Simulation summary

## Hg2Nb2O7 (space group Fd-3m)
DFT (PBEsol) results
enthalpy of formation: -1.86 eV atom⁻¹